{"formula": "Ba4Mg3Zn", "sg": "P4/mmm", "case": "+2.4% biaxial strain in the (001) plane", "xc": "HSE06", "density of states N(E) averaged over approximately EF ± 0.2 eV [states/eV per atom]": 0.793, "E_strain [meV per atom]": 4.478, "average in-plane stress (σxx + σyy)/2 (tensile > 0) [GPa]": 0.765}
{"formula": "Ba2LaSbO6", "sg": "P4/mmm", "xc": "r2SCAN", "ΔHf [eV/atom]": -2.7}
{"formula": "MnAgTl2Te4", "sg": "I-42m", "xc": "PBEsol", "elastic constant C13 [GPa]": 31.45, "elastic constant C33 [GPa]": 38.16, "elastic constant C44 [GPa]": 13.46, "max. atomic spin moment ms [μB]": 3.859, "νH": 0.384, "vL (polycrystal) [km s⁻¹]": 2.675}
{"formula": "CsScZnF6", "sg": "P312", "xc": "SevenNet-0 (machine-learned potential)", "lowest zone-center optical phonon frequency (negative if imaginary) [1/cm]": 52.68}
{"formula": "Cu7Sn", "sg": "Fm-3m", "xc": "r2SCAN", "νH": 0.364, "vL (polycrystal) [km s⁻¹]": 4.672, "vt (polycrystal) [km s⁻¹]": 2.161, "elastic-constant Debye temperature TD [K]": 309.8}
{"formula": "H4Hg2N2BrCl", "sg": "Pmm2", "xc": "HSE06+BSE", "real part of the complex refractive index at 589 nm with excitonic effects": 2.132}
{"formula": "Y3ScO6", "sg": "R3", "xc": "r2SCAN", "calculated minimum direct energy gap [eV]": 5.223}
{"formula": "SrP6", "sg": "Fddd", "case": "under 1 GPa", "xc": "PBEsol", "lattice constant a [angstrom]": 5.136, "lattice parameter b [angstrom]": 10.79, "c-axis lattice parameter [angstrom]": 19.49, "ρ_calc [g/cm³]": 3.361, "mean distance to the closest neighbouring atom [angstrom]": 2.366, "smallest first-neighbour distance of strontium [angstrom]": 2.994}
{"formula": "Zr3S4Te2", "sg": "P3m1", "xc": "r²SCAN+D3(BJ)", "ΔHf [eV/atom]": -1.6}
{"formula": "In4N2AsSb", "sg": "P3m1", "xc": "MACE-MPA-0 (machine-learned potential)", "ΔHf [eV/atom]": 0.2}
{"formula": "In3NAs2", "sg": "P3m1", "xc": "MACE-MPA-0 (machine-learned potential)", "average volume per atom [Å^3/atom]": 25}
{"formula": "Ti2Co2In", "sg": "P4/mbm", "xc": "SCAN", "density of states N(E) averaged over approximately EF ± 0.2 eV [states/eV per atom]": 0.729}